Calculated properties

CsF8Rb3 [Immm, No. 71]; HISS+SOC; excess enthalpy over a mechanical mixture of I4/mmm CsF2 and I4/mmm RbF2: 4.195 meV atom⁻¹